Relaxed structures from a DFT study of the reaction MoO2Br2* + Si* → MoO2Br* + SiBr* on Si-terminated tetragonal MoSi2(112) precovered with 16.9 Si per nm²

They can include metastable forms and reference structures, such as a clean host or a free molecule. Learned potentials proposed many of the starting structures, and made any amorphous part.

A slab (Mo24Si81), relaxed in rev-vdW-DF2 with the first 48 atoms held:
105
Lattice="12.8556 0 0 -3.222 9.6417 0 0 0 27.5" pbc="T T F"
Si 3.178 3.18 6
Si 9.606 3.18 6
Si -0.039 6.394 6
Si 6.389 6.394 6
Si 3.172 9.608 6
Si 9.6 9.608 6
Si 5.609 2.397 6.673
Si 12.036 2.397 6.673
Si 2.392 5.611 6.673
Si 8.82 5.611 6.673
Si -0.825 8.825 6.673
Si 5.603 8.825 6.673
Mo 1.581 1.583 7.321
Mo 8.009 1.583 7.321
Mo 4.793 4.797 7.321
Mo 11.22 4.797 7.321
Mo 1.576 8.011 7.321
Mo 8.004 8.011 7.321
Si 3.982 0.769 7.968
Si 10.41 0.769 7.968
Si 0.765 3.983 7.968
Si 7.193 3.983 7.968
Si 3.977 7.197 7.968
Si 10.404 7.197 7.968
Si 3.196 3.199 8.641
Si 9.624 3.199 8.641
Si -0.02 6.413 8.641
Si 6.407 6.413 8.641
Si 3.191 9.627 8.641
Si 9.619 9.627 8.641
Mo 5.597 2.385 9.289
Mo 12.024 2.385 9.289
Mo 2.38 5.599 9.289
Mo 8.808 5.599 9.289
Mo -0.836 8.813 9.289
Mo 5.591 8.813 9.289
Si 1.57 1.571 9.937
Si 7.997 1.571 9.937
Si 4.781 4.785 9.937
Si 11.209 4.785 9.937
Si 1.564 7.999 9.937
Si 7.992 7.999 9.937
Si 4 0.787 10.609
Si 10.428 0.787 10.609
Si 0.784 4.001 10.609
Si 7.212 4.001 10.609
Si 3.995 7.215 10.609
Si 10.423 7.215 10.609
Mo 9.62 3.173 11.248
Mo 3.194 3.193 11.331
Mo -0.004 6.386 11.306
Mo 6.396 6.428 11.317
Mo 3.16 9.608 11.271
Mo 9.618 9.639 11.273
Si 5.588 2.397 11.893
Si 12.01 2.412 11.892
Si 2.387 5.599 11.905
Si -0.81 8.79 11.901
Si 5.588 8.814 11.917
Si 8.836 5.585 11.989
Si 1.603 1.6 12.508
Si 7.971 8.036 12.509
Si 7.994 1.573 12.623
Si 1.632 7.982 12.557
Si 4.84 4.832 12.675
Si 11.156 4.791 12.701
Mo 7.189 3.963 13.122
Mo 10.39 0.842 13.196
Mo -2.371 7.272 13.182
Mo 4.038 0.732 13.288
Mo 0.818 3.945 13.32
Mo 4.002 7.256 13.263
Si 9.442 3.195 13.809
Si 3.175 9.575 13.795
Si 9.432 9.561 13.803
Si 3.255 3.153 13.907
Si 6.681 6.252 13.943
Si 0.002 6.443 13.871
Si 2.711 5.435 14.524
Si -1.195 9.291 14.47
Si 6.086 2.167 14.569
Si 11.598 2.926 14.569
Si 5.476 9.2 14.639
Si 8.676 7.339 14.982
Si 1.138 2.003 15.149
Si 1.026 8.431 15.159
Si 11.033 0.048 15.588
Si -1.756 6.442 15.627
Si 7.816 4.065 15.665
Si 0.283 4.885 15.821
Si 5.325 6.597 15.817
Si 3.451 1.61 15.894
Si 3.149 7.614 15.943
Si 3.932 3.985 16.318
Si -0.958 8.461 16.662
Si 6.83 2.185 16.809
Si 4.452 9.562 16.787
Si -0.359 1.3 16.947
Si 11.527 3.474 16.915
Si 9.631 5.058 16.889
Si 2.253 5.577 16.978
Si 6.491 8.307 17.014
Si 6.011 4.521 17.296
Si 8.774 7.31 17.408
Si -2.624 9.115 18.271
